DFT results

We ran r2SCAN on BaSrAlRuO6 (space group #216) and found that its formation energy per atom is -2.56 eV/atom.
We ran r²SCAN+rVV10 on Tl2MgSnTe4 (space group #121) and found that its mass density is 6.76 g/cc, its energy above the lowest-energy combination of other phases is -12 meV atom⁻¹ and its crystal binding energy relative to isolated atoms is 3.01 eV/atom.
We ran r²SCAN+rVV10 on (SeOCl2)(PO2Cl3) (space group #1) and found that its magnetization M is 0.00 Bohr magnetons per atom.
When LiOCN (space group R3m) is calculated with PBE, the mass density is 1.78 g/cc, the energy above the lowest-energy combination of other phases is 117 meV atom⁻¹ and the crystal binding energy relative to isolated atoms is 5.45 eV/atom.
When LuCo2Si2 (space group #139) is calculated with r2SCAN, the computed E_gap is 0.00 eV.
We ran r²SCAN+rVV10 on RbInGe2Te6 (space group #1) and found that its formation energy per atom is -0.38 eV/atom.
When KBaBi (space group #189) is calculated with r²SCAN+rVV10, the mass density is 5.08 g/cc, the energy above the lowest-energy combination of other phases is 59 meV atom⁻¹ and the crystal binding energy relative to isolated atoms is 2.78 eV/atom.
When ZrAl (space group #187) is calculated with r2SCAN, the magnetization M is 0.00 Bohr magnetons per atom.
When Ruddlesden-Popper Sr2ZrO4 (space group #139) is calculated with r2SCAN, the first-step weight loss due to O2 release is 4.8 %.
When MnCuAs (space group #129) is calculated with r2SCAN, the computed Eg (direct) is 0.82 eV.
Experimentally, SbXeF9 (monoclinic, P21/c) has a density of 3.92 g/cm³. When SbXeF9 (space group #1) is calculated with r2SCAN, the mass density is 3.96 g/cc, the energy above the lowest-energy combination of other phases is 48 meV atom⁻¹ and the crystal binding energy relative to isolated atoms is 2.57 eV/atom.
When Ba2SrTeO6 (space group #225) is calculated with HSE06, the average volume per atom is 15.8 Å^3/atom.
When TmMgPt2 (space group #225) is calculated with PBE, the mass density is 13.07 g/cc, the energy above the lowest-energy combination of other phases is 31 meV atom⁻¹ and the DOS at the Fermi level is 0.46 per eV per atom.
When Y2CrO5 (space group #62) is calculated with r²SCAN+U, the mass density is 4.91 g/cc.
We ran r²SCAN+U on Mn3GaO6 (space group #206) and found that its formation energy per atom is -2.06 eV/atom.
We ran optB86b-vdW on LuCl2F (space group Immm) and found that its computed smallest direct bandgap minus fundamental bandgap of an isolated layer is 0.19 eV, its depth of the highest occupied state below the vacuum level in an isolated layer is 8.32 eV, its vacuum level difference across the freestanding monolayer is 0.00 eV, its computed ΔEg (free-standing 1L − bulk) is 0.39 eV and its total magnetic moment per area of an isolated single layer is 0 μB per nm².
We ran r2SCAN on eta-carbide-type Mo3Fe3N and found that its average volume per atom is 12.4 Å^3/atom.
We ran r2SCAN on Sc4Ir7Si6 (space group #229) and found that its computed E_gap is 0.00 eV.
When CaPr2O4 (space group Pbam) is calculated with r2SCAN (remark: 4f moments left out), the magnetization M is 0.00 Bohr magnetons per atom.
When Hf4ReCu3 (space group #141) is calculated with PBE, the formation energy per atom is -0.20 eV/atom.
We ran r2SCAN on GdBiCo2O6 (space group #26) and found that its average volume per atom is 10.8 Å^3/atom.
When Th3Ni2PtP4 (space group #122) is calculated with r2SCAN, the magnetization M is 0.00 Bohr magnetons per atom.
When CoZnGa2 (space group #113) is calculated with PBE, the formation energy per atom is -0.22 eV/atom.
We ran r²SCAN+U on BeFe2SCl4 (space group #141) and found that its largest atom-resolved magnetic moment is 3.61 μB, its magnetisation μ0M is 0.00 T and its FM stabilisation energy against the most favourable competing order is -25 meV per magnetic atom.
When Li2MgF4 (space group #139) is calculated with r2SCAN, the average volume per atom is 9.6 Å^3/atom.
When Ca2BiInO6 (space group #148) is calculated with r²SCANh, the average volume per atom is 13.5 Å^3/atom.
We ran r²SCAN+U on HgFeF5 (space group #71) and found that its magnetization M is 0.00 Bohr magnetons per atom.
We ran r²SCAN+rVV10 on ZnAl2S4 (space group #7) and found that its energy above the lowest-energy combination of other phases is 26 meV atom⁻¹.
We ran r²SCAN+rVV10 on Ag3Cr2P2S10 (space group #8) and found that its mass density is 3.83 g/cc, its energy above the lowest-energy combination of other phases is 100 meV atom⁻¹ and its crystal binding energy relative to isolated atoms is 3.62 eV/atom.
As measured, RbIO4 (I41/a) has a density of 3.918 g/cm³ (tetragonal, given as specific gravity). We ran r2SCAN on RbIO4 (space group #88) and found that its mass density is 4.01 g/cc, its energy above the lowest-energy combination of other phases is 93 meV atom⁻¹ and its crystal binding energy relative to isolated atoms is 2.98 eV/atom.
We ran r2SCAN on LiBPO4F (space group #4) and found that its mass density is 2.39 g/cc, its energy above the lowest-energy combination of other phases is 25 meV atom⁻¹ and its crystal binding energy relative to isolated atoms is 5.52 eV/atom.
When Sm2Rh17 (space group R-3m) is calculated with PBE, the formation energy per atom is -0.13 eV/atom.